Calculated properties

formula	case	functional	remark	core-level shift (CLS) of Si 2p from its mean binding energy at interior sites of the silicon layer [eV]	initial-state Si 2p CLS (vs. Si interior average) [eV]	final-state contribution to the Si 2p core-level shift relative to the mean line inside the silicon [eV]
(001)Si/SiO<sub>2</sub> structure	Si atom (bonded to 4 Si at 2.38 to 2.47 Å; 0.9 Å into the Si from the interface) in a stack	PBEsol ΔSCF on HSE06 geometries	atoms' shifts narrowly missed their lab check; one small model of the interface; the frozen core made Si's shifts 12% too large in test molecules	0.30	0.27	0.03